First-principles data

ωB97M-V//r²SCAN+rVV10 gives the reaction Mo(NtBu)2(NMe2)2 → MoC12H30N4* (in which the surface's N-Si bond parts; Mo(NtBu)2(NMe2)2 = bis(tert-butylimido)bis(dimethylamido)molybdenum) on amorphous Si₃N₄ with 4.3×10¹⁴ cm⁻² NH₂ and 4.3×10¹⁴ cm⁻² NH (simulation cell cross-section 2.33 nm²) (remark: not checked against measurements; its edge-sharing tetrahedra may be unusually reactive; one patch of a glass that a learned potential made; other bonds change too; the slab has a lower form) a reaction energy to the adsorbed products relative to the separated reactants (annealed surface) of -1.88 eV. DFT-r2SCAN gives Ag migration by the interstitial mechanism in CoSi2 in Fm-3m (remark: not checked against measurements; a lower path may be missing) a barrier to long-range 3D migration of 3.01 eV, a highest saddle-point energy along the Ag diffusion path relative to bulk Ag of 5.38 eV and a diffusion barrier between interstitial sites, excluding paths that rest on a host atom's site of 3.53 eV. r²SCAN+rVV10//rev-vdW-DF2 gives *CH₃O → *CH₃ + *O on RuAl(100) (Al-terminated) (remark: not checked against measurements) a ΔE of reaction with adsorbates at infinite separation of -0.54 eV. PBEsol ΔSCF on r²SCAN+rVV10 geometries predicts that a surface In atom (bonded to 3 P, and to O of the adsorbate; 0.5 Å below the adsorbate-free surface's top heavy atom) beside intact adsorbed acetic acid on clean InP(110) surface (adsorption density 0.68 nm⁻²) (remark: its lab check passed, but had no case like this) has an In 3d5/2 binding energy shift relative to the substrate peak of 0.09 eV.